Simulation summary

With LAK on r2SCAN geometries, we obtain for an O atom (bonded to 1 In, 1 Ga and 1 Zn; to 1 In, 1 Ga and 2 Zn without the defect; 2.69 Å from the defect) at an O vacancy (charge +2; the missing O was bonded to 1 In, 1 Ga and 1 Zn; nearest metals Zn at 2.3 Å, Zn at 2.8 Å, Ga at 3.0 Å, Ga at 3.0 Å and In at 3.2 Å) in amorphous InGaZnO4 (cooled at 3 K/ps) (remark: such values missed their lab check; a learned potential made the glass) a quadrupole coupling C_Q of ¹⁷O of 4.42 MHz.

With PBEsol, we obtain for 12.5 cat.% Y + 6.25 cat.% Ti co-doped tetragonal HfO₂ (P42/nmc) with compensating O vacancies on 3.12% of O sites (fully relaxed, single Hf₂₆Y₄Ti₂O₆₂ SQS) (remark: not checked against measurements; the tetragonal cell is distorted, and is tetragonal only on average) a shortest edge of the pseudocubic cell of 5.070 Å, a middle edge of the pseudocubic cell of 5.104 Å and a longest edge of the pseudocubic cell of 5.112 Å.

With RPBE//rev-vdW-DF2, we obtain for BF* on B-precovered Mo(110), 23.2 B nm⁻² (in-plane cell area 1.12 nm²) (remark: the same calculation in rev-vdW-DF2 missed its lab check on clean surfaces) a formation energy (against BH3(g), HF(g) and H2(g)) of -2.64 eV and a change in adsorption energy from the clean surface (positive if weaker) of -0.39 eV.

Calculations on interstitial Al in Dy2O3 (space group Ia-3) with HSE06 (remark: a lower state may be missing; the host's gap may be too narrow; this method missed its lab check; 4f levels left out) yield a transition level above valence band (0/-1) of 5.18 eV and a transition level below conduction band (0/-1) of 0.29 eV.

Calculations on the reaction C3H8(g) → CH(CH3)2* + H* (dissociative adsorption) at two neighbouring top atoms (bare Si and bare Si) on otherwise H-covered 4H-SiC(0001) (0.98 nm² cell) with rev-vdW-DF2//r2SCAN+rVV10 (remark: not checked against measurements; its electronic state is in doubt) yield an adsorption energy before reaction (negative if bound) of -0.25 eV and a reaction energy (from the separated reactants to the product) of -2.37 eV.

Calculations on the gas-phase dissociative ionization e⁻ + InOCl → InO + Cl⁺ + 2 e⁻ with CCSD(T)//ωB97X-D3(BJ) (remark: not checked against measurements) yield a thermochemical threshold energy at 0 K of 16.20 eV.

With PBEsol ΔSCF on HSE06 geometries, we obtain for a Zr atom (bonded to 5 O at 1.90 to 2.21 Å; 2.8 Å into the amorphous ZrO2 from the SiO2/ZrO2 interface nearest the channel's lower face) in a stack of ZrO₂/SiO₂/(001) Si heterostructure (remark: atoms' shifts narrowly missed their lab check; one small model of the interface; a final state kept from drawing electrons into an empty level) a core-level Zr 3d binding-energy shift (relative to the mean line inside the amorphous ZrO2) of -0.04 eV, an initial-state part of the Zr 3d shift (relative to the mean line inside the amorphous ZrO2) of -0.16 eV and a final-state (screening) part of the Zr 3d shift (relative to the mean line inside the amorphous ZrO2) of 0.12 eV.

With dielectric-dependent range-separated hybrid r2SCAN, we obtain for Cl on Se's site beside a vacancy of Se across the layer in free-standing monolayer 2H-WSe₂ a most stable charge with Fermi level in mid gap of 0.00 e, a highest stable charge of 1 e and a lowest stable charge of -1 e.

With r2SCAN, we obtain for a Ga atom (bonded to 4 O; 2.66 Å from the defect) at interstitial H (charge -1; as a hydroxyl; nearest metals Zn at 2.4 Å, Zn at 2.6 Å, Zn at 2.6 Å, Ga at 2.7 Å and In at 2.7 Å) in amorphous indium gallium zinc oxide with an atomic ratio of In:Ga:Zn = 1:1:4 (remark: not checked against measurements; a learned potential made the glass; the structure isn't a minimum in HSE06; it may ionize in a larger cell; metals trap two of the electrons, and in HSE06 such forms are almost never as stable as charge +1; without the cell's charged background, about 0.2 eV higher per unit of positive charge; with the core hole its sign may differ) an initial-state Ga 1s binding-energy shift (relative to its element's mean in the defect-free film) of 0.32 eV and an initial-state Ga 1s binding-energy shift (relative to the same atom without the defect) of 0.15 eV.

With rev-vdW-DF2//r2SCAN+rVV10, we obtain for the reaction Ru(dmbd)(CO)2* + H2 → Ru(dmbd)(CO)2(H2) (which leaves the surface) on β-Si3N4(0001) with 6.0 OH and 6.0 NH per nm², carrying the product of Ru(dmbd)(CO)3 → Ru(dmbd)(CO)2* + CO (A = 1.50 nm² per cell) (remark: not checked against measurements; the slab has a lower form) a reaction energy (from the separated reactants to the adsorbed products) of -0.20 eV, a reaction energy (from the separated reactants to the separated products) of 0.25 eV and a desorption energy of the gaseous product of 0.46 eV.

With HSE06 (partly with r2SCAN force constants) + T-matrix and Boltzmann transport, we obtain for a Ni(C) center in diamond (C) (net charge: +1, unpaired electrons: 1, free-carrier scattering omitted) (remark: the same calculation in r2SCAN missed its lab check on dopants that give free carriers; leaves out scattering by the defect's spin or reorientation; rough, as its spin state depends on the k-points; rough, as a distortion around the defect is nearly unstable) a lattice thermal conductivity at 300 K (1e17 defects/cm³) of 2550 W/(m K), a lattice thermal conductivity at 300 K (1e18 defects/cm³) of 2230 W/(m K), a lattice thermal conductivity at 300 K (1e19 defects/cm³) of 1280 W/(m K), a lattice thermal conductivity at 300 K (1e20 defects/cm³) of 318 W/(m K) and a lattice thermal conductivity at 300 K (1e21 defects/cm³) of 47.5 W/(m K).

Calculations on a Zn atom (neighbours O at 1.97, 1.98, 2.13 and 2.27 Å; nearest metal In at 3.04 Å; 2.03 Å from the defect) at an O vacancy (charge +1; the missing O was bonded to 3 In and 1 Zn; nearest metals Zn at 2.0 Å, In at 2.1 Å, In at 2.5 Å, In at 3.0 Å and Zn at 3.6 Å) in amorphous In-Ga-Zn oxide (In:Ga:Zn = 4:2:3) with HSE06 on r2SCAN geometries (remark: a learned potential made the glass; it may ionize in a larger cell; this form is never the stable one in HSE06) yield a net s spin on the atom (in its PAW sphere) of 0.025 electrons, a net p spin on the atom (in its PAW sphere) of 0.015 electrons and a net d spin on the atom (in its PAW sphere) of 0.002 electrons.